Calculated properties

HSE06 gives interstitial O near the interfaces of Hf<sub>0.5</sub>Zr<sub>0.5</sub>O<sub>2</sub> over SiO<sub>2</sub> on Si(001) (0.7 Å into the amorphous SiO2 from interface 2, the first interface of SiO2 with Hf0.5Zr0.5O2, bonded to 1 Hf + 2 Zr at charge 0, bonded to 1 Hf + 2 Si at charge -2) (remark: one site in one model; a metastable level; the defect moves or rebonds away from this site; its depth differs with its charge; this method missed its lab check) a Fermi energy relative to the Si VBM at which charge states 0 and -1 are equally stable of 0.24 eV, a CTL (0/-1) depth below the Si CBM of 0.89 eV, a Fermi level above the amorphous SiO<sub>2</sub> VBM at which charge states 0 and -1 have equal formation energy of 3.71 eV, a separation between the amorphous SiO<sub>2</sub> conduction-band edge and the 0/-1 trap level, E<sub>C</sub> − E<sub>t</sub> of 3.76 eV, a Fermi level above the amorphous Hf<sub>0.5</sub>Zr<sub>0.5</sub>O<sub>2</sub> VBM at which charge states 0 and -1 have equal formation energy of 3.36 eV and a separation between the amorphous Hf<sub>0.5</sub>Zr<sub>0.5</sub>O<sub>2</sub> conduction-band edge and the 0/-1 trap level, E<sub>C</sub> − E<sub>t</sub> of 1.95 eV. dielectric-dependent r2SCAN hybrid on r2SCAN geometries gives Ni on Ga's site at the As core of the perfect 60° dislocation in GaAs (F-43m) (Burgers vector 1/2⟨110⟩, line along ⟨110⟩, glide plane (111), core structure: glide set, with a 5/7 ring and a single period, one defect per 16.0 Å of line) (remark: the same calculation in r2SCAN missed its lab check in Si; includes the potential of a charged line, which depends on the cell) a binding energy to the dislocation in charge state -1 (positive = attractive) of 0.43 eV. PBEsol on r2SCAN geometries gives vacancy-mediated Rh diffusion in IrO<sub>2</sub> (P4<sub>2</sub>/mnm) (Ir-site substitutional–vacancy pair, vacancy also on the Ir site) (remark: not checked against measurements) a vacancy–solute binding energy, positive for attraction of 0.01 eV. ωB97M-V/SMD//B3LYP-D4 gives the aqueous cleavage of the Ga-O bond of Ga(OH)2(H2O)-OIn(OH)2(H2O) (a cluster model of an oxide of In, Ga, Zn or Sn, such as IGZO or ITO) by F⁻ (plus 3 explicit H2O, etchant conc. 1 M, route beginning with attachment of the incoming group to the metal) (remark: this method missed its lab check; the metal has fewer neighbors than in many solids, so may react far more easily than its film; the metal may hold too few waters; ωB97M-V's barriers on metals are below measured ones; forms with a further bridge, which can be much lower, were left out) an overall free-energy barrier ΔG‡ (25 °C, largest climb from the reactants or any earlier minimum) of 26.1 kJ mol⁻¹.